monoclinic SrAu6In2Al2 (space group C2/m) by r²SCAN -> density of states at the Fermi level with spin-orbit coupling 0.33 per eV per atom
orthorhombic SrPt2Al (space group Pnma) by r²SCAN -> density of states at the Fermi level with spin-orbit coupling 0.33 per eV per atom
monoclinic Rb2Au2Sn (space group C2/c) by r²SCAN -> density of states at the Fermi level with spin-orbit coupling 0.23 per eV per atom
rhombohedral Sc2Au4ZnAl (space group R-3m) by r²SCAN -> density of states at the Fermi level with spin-orbit coupling 0.43 per eV per atom
rhombohedral Mg3AuZn8 (space group R3m) by r²SCAN -> density of states at the Fermi level with spin-orbit coupling 0.24 per eV per atom
orthorhombic CaMg14Sb (space group Amm2) by r²SCAN -> density of states at the Fermi level with spin-orbit coupling 0.38 per eV per atom
tetragonal La5Sn3 (space group I4/mcm) by r²SCAN -> density of states at the Fermi level with spin-orbit coupling 0.84 per eV per atom
Na5AmO4 (space group Immm) by r²SCAN -> density of states at the Fermi level with spin-orbit coupling 0.05 per eV per atom
hexagonal Ca3AuAl3Ge2 (space group P-62m) by r²SCAN -> density of states at the Fermi level with spin-orbit coupling 0.13 per eV per atom
CrTa4Se4 (space group Pbam) by r2SCAN+rVV10 -> density of states at the Fermi level with spin-orbit coupling 0.21 per eV per atom
monoclinic Sr3Pd4Sn7 (space group C2/m) by r²SCAN -> density of states at the Fermi level with spin-orbit coupling 0.42 per eV per atom
cubic Zr11Os4 (space group Fm-3m) by r²SCAN -> density of states at the Fermi level with spin-orbit coupling 0.83 per eV per atom, cohesive energy per atom with spin-orbit coupling (SOC) 6.50 eV/atom